First-principles data

Calculations on trigonal CoNiCuAl3 (P3m1) (+1.6% biaxial (11-20) strain at constant perpendicular cell length) with DFT (LDA) yield an electronic DOS in a window of about ±0.2 eV centered on the Fermi energy of 0.418 states/eV per atom. Calculations on tetragonal ScPtCu (I4mm) with DFT-PBEsol yield an electronic DOS in a window of about ±0.2 eV centered on the Fermi energy of 0.534 states/eV per atom, a mean Fermi velocity ⟨v_F⟩ of 4.265 10⁵ m/s, a polycrystalline shear modulus in the Voigt-Reuss-Hill approximation of 38.18 GPa, a Hill-averaged Young's modulus of 105.2 GPa, an elastic tensor component C11 of 157.4 GPa and an elastic tensor component C12 of 145.6 GPa. With vdW-DF-cx, we obtain for Ni4BC (P4/mmm) an electronic DOS in a window of about ±0.2 eV centered on the Fermi energy of 0.262 states/eV per atom. With r2SCAN+SOC, we obtain for hexagonal MoP (under uniaxial strain of +2.4% in the [1-100] direction, other dimensions fixed) an electronic DOS in a window of about ±0.2 eV centered on the Fermi energy of 0.407 states/eV per atom, a mean Fermi velocity ⟨v_F⟩ of 5.959 10⁵ m/s, a strain-induced change in total energy of 8.959 meV/atom and a uniaxial stress (tension positive) of 8.202 GPa.